At the r2SCAN+rVV10 level, orthorhombic Li$_{2}$NaPH$_{2}$ (Pmc2$_{1}$, orthorhombic) shows a formation energy per atom of -0.46 eV atom⁻¹.
According to r2SCAN+rVV10, trigonal SnY$_{2}$LaPo$_{2}$ (P$\bar{3}$m1, trigonal) has a formation energy per atom of -1.24 eV atom⁻¹.
At the DFT-PBE level, rhombohedral CsSiI$_{3}$ (R3m, rhombohedral) shows a formation energy per atom of -0.72 eV atom⁻¹.
According to DFT-HSE06, rhombohedral Sr$_{2}$NaAs (R$\bar{3}$m, rhombohedral) has a formation energy per atom of -0.71 eV atom⁻¹.
At the HSE06+D3 level, orthorhombic AgCsCl$_{2}$ (Cmcm, orthorhombic) shows a formation energy per atom of -1.46 eV atom⁻¹.
According to r2SCAN+D4, hexagonal HgF$_{2}$ (P6$_{3}$mc, hexagonal) has a formation energy per atom of -1.58 eV atom⁻¹. Experiment gives HgF2 (fluorite (C1), Fm-3m) a formation enthalpy of -422.6 kJ/mol (298.15 K).
At the r2SCAN+rVV10 level, orthorhombic BaGe$_{6}$ (Cmcm, orthorhombic) shows a formation energy per atom of -0.21 eV atom⁻¹.
At the DFT-r2SCAN level, monoclinic MoKO$_{2}$N (Cm, monoclinic) shows a formation energy per atom of -1.62 eV atom⁻¹.